{"compound": "bare Mo(110)", "system": "reaction Hacac → acac* + H* (by O-H scission; Hacac = acetylacetone (enol)), 1.12 nm² cell, gas at 10 Pa", "method": "transition-state theory on r2SCAN+rVV10", "remark": "this method missed its lab check on sticking probabilities; with estimated vibrations", "log10 of the net rate per site in s⁻¹ at 150 °C, ignoring competing reactions": 4.4, "log10 of the net rate per site in s⁻¹ at 250 °C, ignoring competing reactions": 4.4, "log10 of the net rate per site in s⁻¹ at 350 °C, ignoring competing reactions": 4.3, "log10 of the net rate per site in s⁻¹ at 450 °C, ignoring competing reactions": 4.3}